compound	symmetry	system	theory	remark	result
Mg2Si2P3As	C2	-	r2SCAN+D4	-	mean high-frequency relative permittivity 7.957; isotropically averaged refractive index n(λ → ∞) 2.821
Cd4AsSe2I	I-42m	(100) surface, 12.4 Å film	hybrid DFT (HSE06)	-	calculated Eg 1.8 eV
ScSbSe2Te	Cm	sheet, 2 layers	rVV10	doubtful	EA 4.0 eV
Ga2PBi	I-42d	neutral Bi vacancy, 32-atom cell, from the pure elements	hybrid DFT (HSE06)	doubtful: it includes the strain energy of another functional's geometry	defect formation energy 2.7 eV
CoPtNiAl	R3m	(11-20) slab, 4.0 Å film	DFT (r2SCAN)	-	work function Φ 4.6 eV
Sr2Pd4GeAs3	P-4m2	V(As)^0 (4-fold site), 30-atom cell	r2SCAN+SOC	-	DOS within ~0.4 eV of EF 0.512 states/eV per atom
Nb3MoRu2	P4/mmm	Nb(Ru)^0, 24-atom cell, from the pure elements	DFT (PBEsol)	-	defect formation energy -0.3 eV
SnSi3C	Imm2	-	DFT (PBEsol)	-	S-wave velocity of the polycrystalline material 3.702 km s⁻¹; Debye temperature ΘD from the average sound velocity 467.1 K